Computed values

| Formula | Case | Theory | Remark | Result |
|---|---|---|---|---|
| bare W(110) | WCl5 adsorbed on a full inhibitor layer of bis(dimethylamino)dimethylsilane (bound by SiMe2(NMe2)2 → SiC4H12N* + C2H6N*; 1.3 per nm²), less one molecule per cell,, 1.48 nm² cell, gas at 10 Pa | transition-state theory on r²SCAN+rVV10 | not checked against measurements; with estimated vibrations | base-10 logarithm of the equilibrium fractional coverage of the intact adsorbate at 400 °C, without reactions 0.0 |
| amorphous SiO2 film surface with an areal OH density of 4.1/nm² | dimethylbis(methylcyclopentadienyl)hafnium adsorbed on a full inhibitor layer of acetic acid (bound by AcOH + OH* → C2H3O2* + H2O; 3.4 per nm²), less one molecule per cell,, 1.45 nm² cell, gas at 10 Pa | transition-state theory on optB88-vdW//r²SCAN+rVV10 | not checked against measurements; one patch of a glass that a learned potential made; the slab has a lower form; with estimated vibrations | base-10 logarithm of the equilibrium fractional coverage of the intact adsorbate at 250 °C, without reactions -5.5 |
| clean (0001) surface of ruthenium | H2 adsorbed on a full inhibitor layer of acetic acid (bound by AcOH → C2H3O2* + ½ H2; 7.6 per nm²), 1.57 nm² cell, gas at 10 Pa | transition-state theory on rev-vdW-DF2//r²SCAN+rVV10 | r2SCAN+rVV10 missed its lab check on layers' densities and losses; includes a rearrangement of the surface | base-10 logarithm of the equilibrium fractional coverage of the intact adsorbate at 250 °C, without reactions -11.1 |
| 2×1-reconstructed Si(100) with both atoms of each dimer terminated by one H apiece | SnCl4 adsorbed, 1.18 nm² cell, gas at 10 Pa | transition-state theory on optB88-vdW//r²SCAN+rVV10 | not checked against measurements | base-10 logarithm of the equilibrium fractional coverage of the intact adsorbate at 250 °C, without reactions -8.1 |
| clean (111) surface of copper | AlCl3 adsorbed, 0.88 nm² cell, gas at 10 Pa | transition-state theory on optB88-vdW//r²SCAN+rVV10 | not checked against measurements | base-10 logarithm of the equilibrium fractional coverage of the intact adsorbate at 250 °C, without reactions -0.5 |
| bare C54-phase TiSi2(001) | tricarbonyl(trimethylenemethane)ruthenium adsorbed on a full inhibitor layer of acetic acid (bound by AcOH → C2H3O2* + H*; 3.2 per nm²), 1.57 nm² cell, gas at 10 Pa | transition-state theory on rev-vdW-DF2//r²SCAN+rVV10 | not checked against measurements; the slab has a lower form; with estimated vibrations | base-10 logarithm of the equilibrium fractional coverage of the intact adsorbate at 250 °C, without reactions -10.4 |
| bare Mo(110) | Mo(CO)6 adsorbed on a full inhibitor layer of trimethoxy(phenyl)silane (bound by SiPh(OMe)3 → SiC9H13O3* + ½ H2; 1.3 per nm²), 1.54 nm² cell, gas at 10 Pa | transition-state theory on rev-vdW-DF2//r²SCAN+rVV10 | not checked against measurements; with estimated vibrations | base-10 logarithm of the equilibrium fractional coverage of the intact adsorbate at 250 °C, without reactions -9.6 |
| hydroxylated m-ZrO2(-111) with 4.5 bridging OH/nm² | bis(ethylcyclopentadienyl)ruthenium adsorbed on a full inhibitor layer of bis(dimethylamino)dimethylsilane (bound by SiMe2(NMe2)2 + H* → SiC4H12N* + C2H7N; 2.3 per nm²), 1.33 nm² cell, gas at 10 Pa | transition-state theory on r²SCAN+rVV10 | not checked against measurements; the reference layer relaxed to a lower form; with estimated vibrations | base-10 logarithm of the equilibrium fractional coverage of the intact adsorbate at 250 °C, without reactions -9.6 |
| amorphous HfO2 film surface with an areal OH density of 6.7/nm² | HfI4 adsorbed on a full inhibitor layer of ethanol (bound by EtOH + OH* → C2H5O* + H2O; 5.9 per nm²), 1.19 nm² cell, gas at 10 Pa | transition-state theory on HSE06-D3(BJ)//r²SCAN+rVV10 | not checked against measurements; one patch of a glass that a learned potential made; with estimated vibrations | base-10 logarithm of the equilibrium fractional coverage of the intact adsorbate at 250 °C, without reactions -4.5 |
| clean (100) surface of TiN | tricarbonyl(1,3-cyclohexadiene)ruthenium adsorbed on a full inhibitor layer of acetic acid (bound by AcOH → C2H3O2* + ½ H2; 5.6 per nm²), less one molecule per cell,, 1.78 nm² cell, gas at 10 Pa | transition-state theory on optB88-vdW//r²SCAN+rVV10 | not checked against measurements; with estimated vibrations | base-10 logarithm of the equilibrium fractional coverage of the intact adsorbate at 250 °C, without reactions -2.0 |
| amorphous Al2O3 film surface with an areal OH density of 7.2/nm² | WCl5 adsorbed on a full inhibitor layer of aniline (bound by aniline + OH* → C6H6N* + H2O; 4.5 per nm²), 1.11 nm² cell, gas at 10 Pa | transition-state theory on r²SCAN+rVV10 | not checked against measurements; one patch of a glass that a learned potential made; the slab has a lower form; with estimated vibrations | base-10 logarithm of the equilibrium fractional coverage of the intact adsorbate at 400 °C, without reactions -10.4 |
| amorphous Si3N4 surface with 4.3 NH2 nm⁻² and 4.3 NH nm⁻² | Hf(NO3)4 adsorbed on a full inhibitor layer of acetic acid (bound by AcOH + NH2* → C2H3O2* + NH3; 4.3 per nm²), 1.16 nm² cell, gas at 10 Pa | transition-state theory on HSE06-D3(BJ)//r²SCAN+rVV10 | not checked against measurements; one patch of a glass that a learned potential made; the slab has a lower form; with estimated vibrations | base-10 logarithm of the equilibrium fractional coverage of the intact adsorbate at 250 °C, without reactions -6.0 |